First-principles data

crystal & space group & theory & mean Bader basin volume (Sr) [Å³] & mean Bader basin volume (Pd) [Å³] & mean Bader basin volume (Ge) [Å³] \\
\hline
Sr₂Pd₆Ge & P3̄m1 & r2SCAN & 16.8 & 20.4 & 15.2 \\